- orthorhombic ordered CdTe0.75S0.25 (space group Pmn2_1): r²SCAN+rVV10 average QTAIM atomic volume of Cd 23.4 Å3, average QTAIM atomic volume of Te 43.8 Å3, average QTAIM atomic volume of S 30.6 Å3
- Tl2ZnSe4 (space group I-4): r²SCAN+rVV10 me* (∥ ab) 0.082 m_0, electron effective mass along [001] 0.12 m_0